Ag2AuGe (C2/c) by DFT-r2SCAN → colour CIELAB (L*) 88, colour CIELAB (a*) -1, colour CIELAB (b*) 4, colour CIELAB (C*) 5